| formula | system | functional | remark | result |
|---|---|---|---|---|
| AlN(0001) (initially 0.75 ML NH₂ + 0.25 ML NH₃ filling the Al top sites) with 6.0 Br atoms per nm² in place of NH₂ | reaction NH2(surface) + HBr(g) → Br(surface) + NH3(g), surface unit cell of 1.00 nm² | RPBE//r²SCAN+rVV10 | not checked against measurements; a rebuilt layer, which a real surface needn't reach; the polar slab has an unscreened field | mean reaction energy (from zero up to this coverage) -0.63 eV; mean reaction energy (from 3.0 per nm² up to this coverage) -0.30 eV |
| hydroxylated rutile SnO2(110), with 4.7 terminal OH and 4.7 bridging OH per nm², after replacing 2.3 OH per nm² by Cl | reaction OH(surface) + 1/2 Cl2(g) → Cl(surface) + 1/2 O2(g) + 1/2 H2(g), 1.29 nm² cell | RPBE//r²SCAN+rVV10 | not checked against measurements; sensitive to the slab's thickness | mean reaction energy (from zero up to this coverage) 1.19 eV |